1. TiSi2 [Fddd], dissolved Mg, rich limits set by the pure elements or spontaneous vacancies, ignoring other compounds: optB86b-vdW on r²SCAN geometries (remark: the same calculation in r2SCAN missed its lab check) activation energy for Si-vacancy-mediated diffusion at equilibrium under Ti-rich conditions, referenced to the most stable site 2.31 eV, equilibrium Ea for Si-vacancy-assisted diffusion from the ground-state site, Si-rich 3.44 eV
2. bare molybdenum(110) versus amorphous SiO2, OH coverage 4.1 nm⁻², initial uptake of Mo(C6H6)2 after the inhibitor acetylacetone (enol) (100 Pa; a layer with a one-molecule gap in each cell wherever it stays), precursor at 10 Pa: transition-state theory on r²SCAN+rVV10 (no better than guessing on published processes) (remark: this method missed its lab check on sticking probabilities; first steps on ideal surfaces, not a film's selectivity; one patch of a glass that a learned potential made; the limits are for a further step that takes 1 s or no time; the slab has a lower form; this approach missed its lab check on selectivity; uptake on Mo(110) is rough; uptake on SiO2 may be too low) lower bound on the orders of magnitude by which uptake is faster on Mo(110) than on SiO2 at 150 °C -16.7, lower bound on the orders of magnitude by which uptake is faster on Mo(110) than on SiO2 at 250 °C -13.5, lower bound on the orders of magnitude by which uptake is faster on Mo(110) than on SiO2 at 350 °C -11.4, upper bound of log_10(r_Mo(110)/r_SiO2), r = uptake rate, at 150 °C -13.7, upper bound of log_10(r_Mo(110)/r_SiO2), r = uptake rate, at 250 °C -8.6, upper bound of log_10(r_Mo(110)/r_SiO2), r = uptake rate, at 350 °C -5.0
3. gas-phase reaction AlHCl2 → AlCl2 + H: a collision-limit estimate on ωB97M-V//PBE0-D3(BJ) with Lindemann falloff (remark: not checked against measurements) upper bound on the rate constant as log10(k/s⁻¹), 300 °C, 100 Pa N2 -19.6
4. electron-induced loss of a singly charged bromine cation from gas-phase CClBr2 leaving neutral CClBr and 2 free electrons: PBE0-D3(BJ)//ωB97X-D3(BJ) (remark: not checked against measurements) 0 K thermochemical limit for the reaction 14.24 eV
5. Si monovacancy near the interface between Si3N4 and Si(001), 2.5 Å into the Si from interface 2, at a site bonded to 4 Si: r2SCAN (remark: one site in one model; one charge is only metastable; includes a wider rearrangement of the stack; not converged with the cell's size; the same calculation in HSE06 missed its lab check) defect level (0/-1) above EV of silicon 0.81 eV
6. atomistic model 2 of SiO2 on the basal planes of 4H-SiC, Si atom (bonded to 4 C at 1.78 to 1.94 Å; 1.8 Å from the defect's centre; 1.3 Å into the 4H-SiC from the interface at the C face (000-1) of 4H-SiC) at a C dangling bond (backed by three Si) (charge -1; 0.8 Å into the 4H-SiC from the interface at the C face (000-1) of 4H-SiC) in a stack: r²SCAN ΔSCF on HSE06 geometries (remark: atoms' shifts narrowly missed their lab check; one small model of the interface; the frozen core made Si's shifts 12% too large in test molecules) Si 2p BE shift vs. the same atom without the defect -1.00 eV
7. W(110) (clean surface), ordered monolayer of the carboxylic acid C12H24O2 (R-COOH → RCOO* + ½ H2, R = undecyl), 3.54 molecules per nm², 1 per cell: rev-vdW-DF2 (remark: not checked against measurements) work function of the unfunctionalized surface 5.07 eV
8. reaction TiCpCl3* + H* → TiCpCl2* + HCl* on Al-terminated Al3Ti(110): RPBE//rev-vdW-DF2 (remark: only an estimate, as no saddle converged) transition-state energy relative to the separately adsorbed reactants 1.05 eV
9. BuNH2 adsorbed on diamond(100)-(2×1), with one H on each dimer atom, coverage 0.99 per nm², intact: r²SCAN+rVV10 closest-contact distance between adsorbate H and surface H atoms not bonded to each other 2.25 Å
10. adsorbate-free Ru (0001) facet, C atom (in C2H6ClSi; bonded to 3 H and Si, and to Ru of the surface) of reacted SiMe2Cl2 (split into C2H6ClSi (on Ru) and Cl (on Ru)), coverage 0.99 per nm²: PBEsol ΔSCF on r²SCAN+rVV10 geometries (remark: its lab check passed, but had no case like this; other products may be lower) binding energy of the C 1s photoemission line (zero at the Fermi level, calibrated using one measured line) 283.72 eV
11. Cl atom loss from gas-phase SiCl3(OH)⁻ to give SiCl2(OH)⁻: ωB97M-V//ωB97X-D3(BJ) (remark: not checked against measurements) energy of dissociation at 0 K 2.59 eV
12. ligand-exchange pathway from CrO2Cl2 + BH3 to CrH(O)2Cl + BH2Cl in the gas phase: ωB97X-D3(BJ) R_Cr–Cl (reacting bond in reactant 1) 2.11 Å, Mayer bond order (MBO) of the reactive Cr–Cl bond in the first reactant 1.05, Hirshfeld stockholder charge of the first reactant's chromium atom 0.70 e, bond distance d(B–H) (reactant 2, reacting bond) 1.20 Å, Mayer bond order (MBO) of the reactive B–H bond in the second reactant 0.98, q_Hirshfeld(B) in reactant 2 0.18 e
13. defect complex of an O vacancy and 2 N substituted for 2 adjoining O in the vicinity of the a-SiO2–a-InGaZnO4 interface (structural model 2), 2.3 Å into the amorphous InGaZnO4 from interface 1: HISS (remark: one site in one model; the defect moves or rebonds away from this site; an unsure charge correction; a lower structure may be missing; a nearby site is lower; a lower state of another sort isn't counted; includes a wider rearrangement of the stack; its depth differs with its charge; not checked against measurements) passivation energy relative to N2 and O2 molecular reservoirs (negative = exothermic), EF at midgap of amorphous InGaZnO4 6.62 eV
14. a shorted capacitor of wurtzite GaN (0001) between Zr(0001) electrodes, 8 cation planes thick, hcp Zr strained to fit the film, single domain: RPBE on r²SCAN+rVV10 geometries (remark: the same calculation in HSE06 missed its lab check; an electrode reconstructed; an interface reacted; in GaN, electron barriers came out too high and hole barriers too low) conduction-band offset from the electrode Fermi level (P away from the interface) 0.36 eV, EC − EF at the interface that the polarisation points towards 1.57 eV, hole Schottky barrier height with polarization pointing away from the interface 1.62 eV, hole injection barrier at the electrode to which the polarization points 0.42 eV
15. fragmentation of an isolated ReO3(NH2) molecule into ReO3⁻ and NH2 upon electron attachment: r²SCAN-D4//ωB97X-D3(BJ) (remark: not checked against measurements) 0 K thermochemical limit for the reaction 0.80 eV
16. α-GaN, V_N-As_N pair, charge 0, spin 1/2, about Cs symmetry, nucleus: Ga with 3 N at 1.95 to 1.97 Å and 1 Ga at 2.61 Å, 3.21 Å from the atom with the most spin: HSE06 (remark: the isotropic part lacks core polarization) gallium-69 contact hyperfine constant 463 MHz, dipolar hyperfine coupling T(⁶⁹Ga) (A∥ = A_iso + 2T) 26.6 MHz
17. Ni-site Cl at the commensurate NiAl(110)/TaN(0001) heterointerface, with TaN in the WC structure type and Ta-terminated, one solute atom per 1.51 nm², matched at 13:20 surface cells, rotated by 16.1°, TaN strained by 1.5% and -0.6%: r2SCAN (remark: not checked against measurements; an idealized interface, with no sites tried inside the TaN; the host has moments that may be an artifact; the conductor would break within itself first) FS segregation energy on the TaN side of the fracture with respect to substitutional solute in bulk NiAl (negative favors segregation) -6.45 eV
18. CHCHCHC adsorbed on Si-terminated CoSi2(111): r²SCAN+rVV10//rev-vdW-DF2 (remark: the same calculation in rev-vdW-DF2 missed its lab check) formation energy relative to CH4(g) and H2(g) 5.49 eV
19. AlMe2Cl adsorbed on bare cubic TaN(100), distorted, coverage 0.65 per nm², intact: vdW-DF2 (remark: the same calculation in r2SCAN+rVV10 missed its lab check; the thin slab distorts; counts from the monomer, though the vapour can be largely dimers; the surface is metastable, as it has a lower form) adsorption energy, negative when adsorption is favourable -1.99 eV
20. gaseous SnH(OMe), name: hydrido(methoxo)tin: binary-encounter-Bethe (BEB) theory on Hartree-Fock orbitals with an ωB97M-V threshold (remark: not checked against measurements) total electron-impact ionization cross section at 70 eV 8.86 Å², total electron-impact ionization cross section at 100 eV 8.46 Å², total electron-impact ionization cross section at 200 eV 6.57 Å², total electron-impact ionization cross section at 500 eV 3.80 Å², total electron-impact ionization cross section at 1000 eV 2.29 Å²
21. Si(001)-(2×1), bare except at the reaction site, reaction CH2* → CH* + H* (decomposition of an adsorbed fragment; the group's H moves to a surface Si atom that is two bonds from its site) bridging the two atoms of one dimer (Si and Si), 2.36 nm² cell: transition-state theory on rev-vdW-DF2//r²SCAN+rVV10 (remark: r2SCAN+rVV10 missed its lab check on barriers) lg(k/s⁻¹) at 400 °C -2.1, lg(k/s⁻¹) at 600 °C 1.4, lg(k/s⁻¹) at 800 °C 3.6, lg(k/s⁻¹) at 1000 °C 5.2
22. an O vacancy near the interface of amorphous Al2O3 on amorphous InGaZn4O7, 0.2 Å into the amorphous Al2O3 from interface 1, at a site bonded to 1 Al + 1 Ga + 2 Zn: HSE06 (remark: one site in one model; a metastable level; a nearby site is lower; a lower state of another sort isn't counted; not converged with the cell's size; this method missed its lab check; includes rebonding) vertical defect level above the valence band edge of amorphous InGaZn4O7, charge state 0 to +1 0.25 eV, E_rel (q: 0 → +1, after the vertical transition) 1.96 eV, ΔQ (+1/0) 13.1 amu^½ Å
23. nitrogen substituting for oxygen in amorphous indium zinc oxide with In:Zn = 1:1, at an O site originally bonded to Zn at 1.96 Å, In at 2.02 Å, In at 2.14 Å: HSE06 (remark: a learned potential made the glass; not checked against measurements, and a related check on crystals missed; a single hole may be bound too weakly; one site in one model) effective electron correlation energy (U) 0.35 eV
24. monoclinic Hf0.5Zr0.5O2 of space group P21/c doped with Nb at a 12.5% cation-site fraction and N at a 6.25% anion-site fraction, stress-free, one quasi-random Hf14Zr14Nb4O60N4 cell: HSE06 direction-averaged clamped-strain static permittivity 20.4, ε_min^S (static, smallest principal value) 16.4, intermediate principal clamped static permittivity ε^S 21.7, highest principal static relative permittivity at constant strain 23.1